- ordered W0.4Mo0.6 (Fmmm): GGA-PBEsol atomic volume 15.5 Å3/atom